{"formula": "clean (110) surface of tungsten", "case": "reaction HfCp2Cl2 → Hf(C5H5)2Cl* + Cl* (HfCp2Cl2 = dichlorobis(cyclopentadienyl)hafnium) at a full inhibitor layer of (dimethylamino)trimethylsilane (bound by SiMe3(NMe2) → SiC5H14N* + ½ H2; 2.0 per nm²), less one molecule per cell,, 1.48 nm² cell", "xc": "optB88-vdW//r²SCAN+rVV10", "remark": "not checked against measurements", "reaction energy to the adsorbed products, relative to the separated reactants [eV]": -1.72}
{"formula": "single N-for-O substitution in amorphous-phase Ga₂O₃", "case": "at an O site originally bonded to Ga at 1.79 Å, Ga at 1.86 Å, Ga at 1.98 Å, Fermi level at the conduction band minimum, against ½N2 and ½O2", "xc": "HISS", "remark": "a learned potential made the glass; not checked against measurements, and a related check on crystals missed; one site in one model", "ΔE_f (charge +1) [eV]": 7.61, "ΔE_f (charge -1) [eV]": 2.89}
{"formula": "SnO₂ (P42/mnm) with a substitutional tungsten concentration of 1.7×10²¹ cm⁻³ (6.25% of the tin positions)", "case": "periodic array of neutral dopants, at the undoped r2SCAN lattice, no spin-orbit coupling", "xc": "DFT-r2SCAN", "remark": "not checked against measurements; dopant states pin the Fermi level, so the carrier count is an estimate", "spectral weight kept by the unfolded band (conduction band, at the level that 0.5 electrons per dopant would reach) [%]": 80, "share of the band on W (conduction band, at the level that 0.5 electrons per dopant would reach) [%]": 6.9, "share of the band on the replaced atom before doping (conduction band, at the level that 0.5 electrons per dopant would reach) [%]": 3.3}
{"formula": "the reaction MoH2(EtCp)2* + O* → MoH2(cyclo[C(CHCH3)CHCHCHCH])(EtCp)* + OH* on Mo(110)", "xc": "r²SCAN+rVV10//rev-vdW-DF2", "remark": "this method puts whole depositions too far uphill", "reaction energy at infinite separation of the adsorbed species [eV]": 0.27}
{"formula": "the gas-phase dissociative electron attachment e⁻ + SnOCl → SnO + Cl⁻", "xc": "ωB97M-V//ωB97X-D3(BJ)", "remark": "not checked against measurements", "thermochemical threshold at 0 K [eV]": -1.57}
{"formula": "polar o-Hf₀.₅Zr₀.₅O₂ with 6.25% of the cations replaced by Fe and 1.56% of the O sites left vacant as compensation", "case": "stress-free, one quasi-random Hf15Zr15Fe2O63 cell, uniform polarization reversal through the tetragonal structure", "xc": "r²SCAN+rVV10", "remark": "this method missed its lab check; the tetragonal structure is distorted; real films switch at far lower fields", "intrinsic coercive field for forward switching, from the steepest slope of the energy path [MV/cm]": 11.8, "intrinsic coercive field from max. dE/dP along the path, backward switching [MV/cm]": 10.9}
{"formula": "aqueous equilibrium HCl ⇌ Cl⁻ + H⁺", "xc": "r²SCAN-D4/SMD//B3LYP-D4 with 12 explicit outer waters", "remark": "the method's mean absolute error on like measurements is 2.0 log units; a species often fell apart among outer waters", "acid dissociation constant (pKa) at 25 °C": -7.1}
{"formula": "gaseous CrBr⁻", "case": "septet, anion of: chromium monobromide", "xc": "B2GP-PLYP-D3(BJ)//ωB97X-D3(BJ)", "remark": "the quintet is spin-contaminated, so the true gap may differ much; a ground state's spin is unsure", "spin-state splitting E_el(quintet) − E_el(septet) [eV]": 0.20}
{"formula": "Ti in place of one Al atom in the top plane of the Al-terminated RuAl(100) surface", "xc": "rev-vdW-DF2", "height h of Ti above the top atoms of the bare surface [Å]": 0.04, "Ti displacement from the ideal lattice site [Å]": 0.04, "nearest Ti–Ru separation [Å]": 2.46, "nearest Ti–Al separation [Å]": 2.86, "Bader charge on Ti [e]": 1.12, "max. host atom displacement [Å]": 0.04}
{"formula": "CH₃N(C)CH₂CH₂NCH* fragmentation step giving CH₃N(C)CH₂CH₂N* + CH* on a NiAl(110) slab with an Al/Ni mixed termination", "xc": "rev-vdW-DF2", "remark": "not checked against measurements", "reaction energy at infinite separation of the adsorbed species [eV]": -0.28}
{"formula": "one In atom on free-standing monolayer 1H-WSe2 with two Se vacancies, one in each face and as close as they can be", "xc": "RPBE on r²SCAN+rVV10 geometries", "remark": "not checked against measurements; the saddle is unconfirmed", "out-of-plane migration barrier through the layer from the landing site [eV]": 3.46}
{"formula": "the reaction B2* → 2 B* on Si-terminated NbSi2(10-12)", "xc": "harmonic transition-state theory on r²SCAN+rVV10//rev-vdW-DF2", "remark": "the same calculation in rev-vdW-DF2 missed its lab check on barriers; the surface itself rearranges; a lower path, on which other bonds change too, may exist", "log10 k_fwd (s⁻¹) at 200 °C": 3.2, "log10 k_fwd (s⁻¹) at 300 °C": 4.9, "log10 k_fwd (s⁻¹) at 400 °C": 6.1, "log10 k_b (s⁻¹ per site, unit coverages) at 300 °C": -1.4}
{"formula": "clean (111) surface of platinum", "case": "reaction Mo(cht)(CO)3 → Mo(cht)(CO)2* + CO* (Mo(cht)(CO)3 = tricarbonyl(cycloheptatriene)molybdenum), 1.07 nm² cell", "xc": "r²SCAN+rVV10", "remark": "its electronic state is in doubt", "Mo–C separation at the saddle point for the bond that breaks [Å]": 2.85, "lower bound for the imaginary normal-mode frequency of the first-order saddle point [1/cm]": 158}
{"formula": "gaseous CHFCl⁺", "case": "singlet, cation of: chlorofluoromethyl radical", "xc": "ωB97X-D3(BJ)", "q_Hirshfeld(C) [e]": 0.34, "q_Hirshfeld(H) [e]": 0.17, "q_Hirshfeld(F) [e]": 0.12, "q_Hirshfeld(Cl) [e]": 0.38}
{"formula": "germanium-doped ZrO₂, monoclinic P21/c polymorph, 18.8% cation-site doping", "case": "stress-free, one quasi-random Zr26Ge6O64 cell", "xc": "r²SCAN+rVV10", "remark": "the monoclinic phase is strongly distorted", "mean Born dynamical charge of Ge [e]": 4.30, "mean Born dynamical charge of Zr [e]": 5.26, "mean Born dynamical charge of O [e]": -2.54}
{"formula": "stack of pseudomorphic GaP on Si(001)", "case": "interface 1", "xc": "DFT-HSE06", "remark": "not checked against measurements", "conduction band offset (CBM of GaP less that of Si) [eV]": 0.33}